crystal; space group; functional; lowest optical phonon at the zone centre (negative if imaginary) [cm⁻¹]
Ca1 Ge2 Rh3; No. 191; HISS; 67.23